We ran r²SCAN+rVV10 on In3AlSb4 (I-42m) and found that its max. phonon frequency is 309 cm-1, its highest LO phonon frequency at Γ is 309 cm-1, its average phonon frequency is 138 cm-1, its Debye temperature from the first moment of the phonon density of states is 265 K, its maximum phonon gap width Δω_max is 107 cm-1 and its ZPE is 25.7 meV atom⁻¹.

When triclinic VP2S6 (P1, No. 1) is calculated with r²SCAN+rVV10, the max. phonon frequency is 605 cm-1, the highest LO phonon frequency at Γ is 605 cm-1, the average phonon frequency is 277 cm-1, the Debye temperature from the first moment of the phonon density of states is 531 K, the maximum phonon gap width Δω_max is 86 cm-1 and the ZPE is 51.5 meV atom⁻¹.

We ran DFT-r2SCAN on hexagonal Zn2InGaO5 (P63/mmc, No. 194) and found that its max. phonon frequency is 663 cm-1, its average phonon frequency is 339 cm-1, its Debye temperature from the first moment of the phonon density of states is 650 K, its maximum phonon gap width Δω_max is 0 cm-1, its ZPE is 63.0 meV atom⁻¹ and its constant-volume specific heat capacity at 298 K is 0.444 J/(g K).

We ran r²SCAN+rVV10 on cubic Cd8Te7Se (F-43m, No. 216) and found that its max. phonon frequency is 174 cm-1, its highest LO phonon frequency at Γ is 174 cm-1, its average phonon frequency is 104 cm-1, its Debye temperature from the first moment of the phonon density of states is 199 K, its maximum phonon gap width Δω_max is 0 cm-1 and its ZPE is 19.3 meV atom⁻¹.

When monoclinic NbSe2Br2 (C2/m, No. 12) is calculated with r²SCAN+rVV10, the max. phonon frequency is 349 cm-1, the highest LO phonon frequency at Γ is 349 cm-1, the average phonon frequency is 159 cm-1, the Debye temperature from the first moment of the phonon density of states is 305 K, the maximum phonon gap width Δω_max is 64 cm-1 and the ZPE is 29.6 meV atom⁻¹.

When monoclinic Cs(O2)4 (C2/m, No. 12) is calculated with DFT-r2SCAN (remark: may be too low, without LO-TO splitting), the max. phonon frequency is 1514 cm-1.

We ran DFT-r2SCAN on hexagonal Hf5GaSn3 (P63/mcm, No. 193) and found that its max. phonon frequency is 230 cm-1, its average phonon frequency is 131 cm-1, its Debye temperature from the first moment of the phonon density of states is 251 K, its maximum phonon gap width Δω_max is 0 cm-1, its ZPE is 24.3 meV atom⁻¹ and its constant-volume specific heat capacity at 298 K is 0.164 J/(g K).

We ran DFT-r2SCAN on tetragonal Ca2TeF2 (I4/mmm, No. 139) and found that its max. phonon frequency is 424 cm-1, its highest LO phonon frequency at Γ is 419 cm-1, its average phonon frequency is 198 cm-1, its Debye temperature from the first moment of the phonon density of states is 380 K, its maximum phonon gap width Δω_max is 0 cm-1 and its ZPE is 36.8 meV atom⁻¹.

We ran r²SCAN+rVV10 on YAsOSe2 (P4/nmm) (remark: has imaginary modes; may be too low, without LO-TO splitting) and found that its max. phonon frequency is 616 cm-1.

When rhombohedral Sr3FeRhO6 (R-3c, No. 167) is calculated with r²SCAN+U, the max. phonon frequency is 628 cm-1, the average phonon frequency is 300 cm-1, the Debye temperature from the first moment of the phonon density of states is 575 K, the maximum phonon gap width Δω_max is 26 cm-1, the ZPE is 55.7 meV atom⁻¹ and the constant-volume specific heat capacity at 298 K is 0.436 J/(g K).

We ran DFT-r2SCAN on monoclinic Na2CuSbS3 (P21/c, No. 14) and found that its max. phonon frequency is 361 cm-1, its highest LO phonon frequency at Γ is 361 cm-1, its average phonon frequency is 166 cm-1, its Debye temperature from the first moment of the phonon density of states is 319 K, its maximum phonon gap width Δω_max is 45 cm-1 and its ZPE is 30.9 meV atom⁻¹.

We ran r²SCAN+U+rVV10 on monoclinic cesium hexachlorotungstate(V) (C2/c, No. 15) and found that its max. phonon frequency is 375 cm-1, its average phonon frequency is 160 cm-1, its Debye temperature from the first moment of the phonon density of states is 306 K, its maximum phonon gap width Δω_max is 63 cm-1, its ZPE is 29.7 meV atom⁻¹ and its constant-volume specific heat capacity at 298 K is 0.352 J/(g K).

In experiments on Mg2SiO4 (Fd-3m), the Debye temperature is 1019 K (spinel, calorimetric, from heat capacity at 350-700 K). When cubic magnesium orthosilicate (Fd-3m, No. 227) is calculated with DFT-r2SCAN, the max. phonon frequency is 976 cm-1, the highest LO phonon frequency at Γ is 976 cm-1, the average phonon frequency is 481 cm-1, the Debye temperature from the first moment of the phonon density of states is 922 K, the maximum phonon gap width Δω_max is 163 cm-1 and the ZPE is 89.4 meV atom⁻¹.

When tetragonal LiGdCl4 (I41/a, No. 88) is calculated with DFT-r2SCAN, the max. phonon frequency is 389 cm-1, the highest LO phonon frequency at Γ is 388 cm-1, the average phonon frequency is 176 cm-1, the Debye temperature from the first moment of the phonon density of states is 338 K, the maximum phonon gap width Δω_max is 30 cm-1 and the ZPE is 32.8 meV atom⁻¹.

When orthorhombic Nd3GaO6 (Cmc21, No. 36) is calculated with DFT-r2SCAN, the max. phonon frequency is 661 cm-1, the highest LO phonon frequency at Γ is 658 cm-1, the average phonon frequency is 310 cm-1, the Debye temperature from the first moment of the phonon density of states is 594 K, the maximum phonon gap width Δω_max is 36 cm-1 and the ZPE is 57.6 meV atom⁻¹.

When orthorhombic Li4Ba3As4 (Immm, No. 71) is calculated with DFT-r2SCAN, the max. phonon frequency is 393 cm-1, the average phonon frequency is 170 cm-1, the Debye temperature from the first moment of the phonon density of states is 326 K, the maximum phonon gap width Δω_max is 59 cm-1, the ZPE is 31.6 meV atom⁻¹ and the constant-volume specific heat capacity at 298 K is 0.346 J/(g K).

We ran r²SCAN+rVV10 on Ca6Te5 (C2/m) and found that its max. phonon frequency is 223 cm-1, its average phonon frequency is 125 cm-1, its Debye temperature from the first moment of the phonon density of states is 240 K, its maximum phonon gap width Δω_max is 0 cm-1, its ZPE is 23.2 meV atom⁻¹ and its constant-volume specific heat capacity at 298 K is 0.302 J/(g K).

When hexagonal Dy6FeTe2 (P-62m, No. 189) is calculated with r²SCAN+rVV10, the max. phonon frequency is 215 cm-1, the average phonon frequency is 100 cm-1, the Debye temperature from the first moment of the phonon density of states is 192 K, the maximum phonon gap width Δω_max is 49 cm-1, the ZPE is 18.6 meV atom⁻¹ and the constant-volume specific heat capacity at 298 K is 0.171 J/(g K).

When orthorhombic Ca3BiO3Cl3 (Pnma, No. 62) is calculated with DFT-r2SCAN, the max. phonon frequency is 620 cm-1, the highest LO phonon frequency at Γ is 620 cm-1, the average phonon frequency is 232 cm-1, the Debye temperature from the first moment of the phonon density of states is 445 K, the maximum phonon gap width Δω_max is 26 cm-1 and the ZPE is 43.1 meV atom⁻¹.

We ran r²SCAN+rVV10 on triclinic CaAg2F6 (P-1, No. 2) and found that its max. phonon frequency is 468 cm-1, its highest LO phonon frequency at Γ is 468 cm-1, its average phonon frequency is 235 cm-1, its Debye temperature from the first moment of the phonon density of states is 450 K, its maximum phonon gap width Δω_max is 0 cm-1 and its ZPE is 43.6 meV atom⁻¹.

We ran r²SCAN+rVV10 on rhombohedral MgCdSe2 (R3m, No. 160) and found that its max. phonon frequency is 322 cm-1, its highest LO phonon frequency at Γ is 322 cm-1, its average phonon frequency is 158 cm-1, its Debye temperature from the first moment of the phonon density of states is 303 K, its maximum phonon gap width Δω_max is 65 cm-1 and its ZPE is 29.3 meV atom⁻¹.

When T′-neodymium cuprate is calculated with DFT-r2SCAN, the max. phonon frequency is 595 cm-1, the highest LO phonon frequency at Γ is 563 cm-1, the average phonon frequency is 289 cm-1, the Debye temperature from the first moment of the phonon density of states is 554 K, the maximum phonon gap width Δω_max is 0 cm-1 and the ZPE is 53.7 meV atom⁻¹.

When monoclinic Sr2FeTaO6 (P21/c, No. 14) is calculated with r²SCAN+U, the max. phonon frequency is 838 cm-1, the average phonon frequency is 311 cm-1, the Debye temperature from the first moment of the phonon density of states is 597 K, the maximum phonon gap width Δω_max is 108 cm-1, the ZPE is 57.9 meV atom⁻¹ and the constant-volume specific heat capacity at 298 K is 0.397 J/(g K).

We ran DFT-r2SCAN on huntite-type yttrium gallium borate (R32, No. 155) and found that its max. phonon frequency is 1442 cm-1, its highest LO phonon frequency at Γ is 1442 cm-1, its average phonon frequency is 543 cm-1, its Debye temperature from the first moment of the phonon density of states is 1042 K, its maximum phonon gap width Δω_max is 209 cm-1 and its ZPE is 101.0 meV atom⁻¹.